Computed values

[r²SCAN] substitutional Mn on the Si sublattice at the Σ3 (112)[1-10] symmetric tilt boundary in fluorite CoSi2, 0.96 solute atoms per nm² (remark: not checked against measurements): ΔE_seg, most stable site, referenced to the like site in bulk CoSi2 (negative for binding) = -0.94 eV
[r²SCAN] amorphous indium gallium zinc oxide with an atomic ratio of In:Ga:Zn = 2:1:1, O atom (bonded to 1 In, 1 Ga and 1 Zn; 3.45 Å from the defect) at interstitial H (charge -1; as a hydroxyl; nearest metals Zn at 2.6 Å, In at 2.7 Å, In at 3.0 Å, In at 3.1 Å and In at 3.1 Å) (remark: such values missed their lab check; a learned potential made the glass; metals trap two of the electrons, and in HSE06 such forms are almost never as stable as charge +1; includes a lasting rearrangement of the glass): C_Q (e²qQ/h) of ¹⁷O = 5.41 MHz, electric-field-gradient (EFG) asymmetry η = 0.40
[rev-vdW-DF2] amorphous SiO2 with 4.1 OH per nm², band of the Si-O stretch of OH bonded to Si (mixed with the bend of OH bonded to Si; motion of the slab's own bonds; the highest in wavenumber of 3 such; one mode per cell) at the reacting site after the step (O)2Hf(NEtMe)2* + H2O → (O)2Hf(NEtMe)(OH)* + HNEtMe (earlier: Hf(NEtMe)4 binds at O-H and loses NEtMe as HNEtMe, then the grafted group loses NEtMe as HNEtMe to another O-H), 1.5 nm² cell (remark: one small patch, and a learned potential made the glass; the product may have lower forms): mean bond length ⟨r⟩ of the stretching bonds = 1.607 Å
[r2SCAN with a full core hole] amorphous In-Zn mixed oxide with a molar In-to-Zn ratio of 2:1, O atom (neighbours Zn at 1.99 Å (which has 4 O), In at 2.09 Å (6 O), In at 2.11 Å (4 O), In at 2.22 Å (6 O); 3.51 Å from the defect) at an O vacancy (charge 0; the missing O was bonded to 3 In; nearest metals In at 1.7 Å, In at 2.1 Å, In at 3.4 Å, In at 3.6 Å and In at 3.8 Å) (remark: such values missed their lab check; a learned potential made the glass; it may ionize in a larger cell): O K-edge absorption onset shift relative to the same atom without the defect = 0.17 eV, defect-induced shift of the same atom's O K-edge absorption centroid = -0.09 eV